Task: estimate the HSE06 result for Ba2Sr4ZrO8 (I4/mmm) (remark: doubtful: it includes the strain energy of another functional's geometry).
Answer: enthalpy of mixing ΔH_mix from the Fm-3m end members Sr6ZrO8 and Ba6ZrO8 33.61 meV per atom